Task: estimate the r²SCAN result for NbFe2B4 (space group Immm).
Answer: average DOS within approximately ±0.2 eV of the Fermi level 0.400 states/eV per atom, spin polarization near the Fermi level -52.77 % and largest local magnetic moment (spin contribution) 1.407 μB

Task: estimate the HISS result for SrCoF6 (space group R-3m) (remark: doubtful: the run may have ended in a false, metastable or unconverged electronic or spin state).
Answer: calculated energy band gap 0.0 eV

Task: estimate the HSE result for Ag2HgGeSe4 (space group Pmn21) (-1% (001) biaxial strain).
Answer: calculated direct gap Eg,dir 0.611 eV

Q: What does r²SCAN give for In3Ga2As5 (space group C2) (+1.2% biaxial strain in the (100) plane)?
A: The V/N is 26 Å^3/atom.

Task: estimate the DFT-LDA result for C5FeO5 (space group C2/c) (at 1.5 GPa) (remark: doubtful).
Answer: hole eff. mass (directional harmonic avg.) 5.925 m0

Task: estimate the r²SCAN result for Li2AgAuSb4 (space group P1).
Answer: V/N 26 Å^3/atom

Task: estimate the r2SCAN+rVV10+SOC result for delafossite PtCoO2 (shear strain of +2.25% between the [1-100] and [0001] directions).
Answer: average DOS within approximately ±0.2 eV of the Fermi level 0.114 states/eV per atom

Task: estimate the PBEsol+U result for Li2MnCl4 (space group I-42m) (two-up, one-down spin sequence).
Answer: net magnetic moment μ 0.2 μ_B/atom